DFT results

Q: What does DFT (PBEsol) give for a Hf atom occupying a Ti lattice site in Sn4 Ta1 Ti1 (I4/mcm, no. 140) (1 in 4)?
A: The substitution energy is 0.07 eV.

Task: estimate the rev-vdW-DF2 result for Nb substituting for Hf in AlB2-type HfB2 (P6/mmm) (1 in 8) (remark: doubtful: it includes the strain energy of another functional's geometry).
Answer: substitution energy 1.02 eV

Q: What does HSE06 hybrid DFT give for an O atom occupying a N lattice site in La4 Mg1 N1 (P-1, no. 2) (1 in 6) (remark: doubtful: it includes the strain energy of another functional's geometry)?
A: The substitution energy is -2.77 eV.

Task: estimate the HSE06 hybrid DFT result for a Te atom occupying a Se lattice site in In1 Ni3 Se2 Sn1 (R-3m, no. 166) (1 in 8).
Answer: substitution energy 0.77 eV